DFT results

According to r2SCAN+rVV10, HgBO2 [P21/c] has a calculated energy gap of 3.3 eV.

According to r2SCAN+rVV10, BaHgSe2 [Cmc21] has a compression modulus of 29 GPa.

According to r2SCAN+rVV10, BaCdSi4S10 [I-4] has a magnetization M of 0.0 μ_B/atom.

According to r2SCAN+rVV10, BiZnPd2O6 [Cccm] has a mass per unit volume of 8.13 g/cm^3, an E_hull (compound itself excluded from the hull) of 73 meV/atom, a cohesive energy Ec of 3.98 eV per atom and a density of states at the Fermi level of 0.39 per eV per atom.

At the r2SCAN meta-GGA level, Ti2VSi6 [Cmcm] shows a cell volume per atom of 14 Å³ per atom.

According to r2SCAN meta-GGA, YScPt2 [P4/mmm] has a magnetization M of 0.0 μ_B/atom.

According to r2SCAN meta-GGA, CuMnVO4 [Cmcm] has a mass per unit volume of 4.86 g/cm^3, an E_hull (compound itself excluded from the hull) of 33 meV/atom and a cohesive energy Ec of 5.29 eV per atom.

According to GGA-PBE, CeGa [Cmcm] has a largest site-resolved magnetic moment of 0.79 Bohr magnetons, a magnetization of 0.24 T, a magnitude of the spin polarization at the Fermi level of 82 % and a magnetic energy difference ΔE = E_other − EFM (lowest-energy other order) of 3 meV per magnetic atom.